At the r²SCAN level, Cd diffusion by exchange with a vacancy in niobium carbide (NbC) (Fm-3m) (on C's site, paired with a vacancy of C) (remark: not checked against measurements; activation energies built on it missed their lab check) shows a migration barrier (in all three dimensions) of 2.96 eV and a top of the highest hop in which the guest moves (above the lowest guest-vacancy pair) of 2.64 eV.
At the GGA-PBEsol level, N_i migration in zirconium silicate (ZrSiO4) (I4_1/amd) (path: the lowest for long-range travel, charge -3) (remark: not checked against measurements) shows a migration barrier of 1.42 eV.
At the RPBE on r2SCAN geometries level, Ga migration by the vacancy mechanism in Ti3SiC2 (P63/mmc) (on Si's site, paired with a vacancy of Si) (remark: not checked against measurements; activation energies built on it missed their lab check) shows a migration barrier (within the (001) plane) of 0.86 eV and a top of the highest hop in which the guest moves (above the lowest guest-vacancy pair) of 0.86 eV.
At the optB86b-vdW on r2SCAN geometries level, Ir diffusion by exchange with a vacancy in tungsten (W) (Im-3m) (on W's site, paired with a vacancy of W) (remark: not checked against measurements) shows a migration barrier (in all three dimensions) of 1.64 eV, a top of the highest hop in which the guest moves (above the lowest guest-vacancy pair) of 1.09 eV and a solute-vacancy binding energy (positive if they attract) of 0.70 eV.